Formula  System  Theory  Remark  Result
reduced-density amorphous InGaZnO4 (ρ = 5.24 g cm⁻³)  O atom (bonded to 2 In and 1 Ga; 2.68 Å from the defect) at an O vacancy (charge 0; the missing O was bonded to 2 In and 1 Ga; nearest metals In at 2.4 Å, In at 2.5 Å, Ga at 3.1 Å, Ga at 3.4 Å and In at 3.5 Å)  HSE06 on r2SCAN geometries  such values missed their lab check; a learned potential made the glass  oxygen-17 quadrupolar coupling C_Q 4.11 MHz
low quartz (SiO2)  substitutional Pb on the Si site (Pb_{Si}), global-minimum configuration found for each charge state  DFT-HSE06  a doubtful state; not checked against measurements  V_rel (q = -2, EF = VBM) 29.4 Å3; ΔV_rel (q = -2, EF = EC) -4.3 Å3; gradient of formation energy against tensile biaxial strain, (001) plane, charge -2, p-type limit (EF at VBM) -156 meV/%; lowest slope of formation energy vs. tensile strain among defect orientations, uniaxial stress along [100], charge -2, Fermi level at the valence band maximum -112 meV/%; maximum strain derivative of the defect formation energy over orientations, uniaxial tension along [100], charge state -2, Fermi level at the VBM -23 meV/%